Simulation summary

We ran r2SCAN on MgCuNiAl (space group F$\bar{4}$3m) and found that its computed energy band gap is 0.00 eV.
We ran HSE06 on ordered Si$_{0.5}$Ge$_{0.5}$ (space group P$\bar{4}$m2) (+2% uniaxial strain along [100]) and found that its computed energy band gap is 0.82 eV. When Si0.5Ge0.5 (alloy, amorphous) is measured, the optical gap is 1.43 eV (film, hydrogenated a-Si,Ge:H, about 50 at.% Ge, magnetron sputtered, Tauc plot).
When GaAl$_2$As$_3$ (space group C222$_1$) (on the lattice of GaAl2P3) is calculated with CAM-B3LYP, the computed energy band gap is 4.55 eV.
We ran AM05 on InGaBP$_3$ (space group P3m1) (-3% uniaxial strain along [0001]) (remark: doubtful: the gap is so narrow that the bands may be crossed or inverted) and found that its computed energy band gap is 0.11 eV.
When V$_2$W (space group P$\bar{3}$m1) is calculated with HSE06, the computed energy band gap is 0.00 eV.
We ran HISS on ordered Ga$_{0.25}$Al$_{0.75}$P$_{0.25}$As$_{0.75}$ (space group Pmm2) and found that its computed energy band gap is 2.28 eV.
We ran HSE06 on ordered Ni$_2$Ga$_2$Si$_{0.5}$Ge$_{0.5}$ (space group C2/m) and found that its computed energy band gap is 0.00 eV.
When BeZn$_3$Te$_4$ (space group P$\bar{4}$3m) (+3% biaxial strain in the (001) plane) is calculated with CAM-B3LYP, the computed energy band gap is 4.78 eV.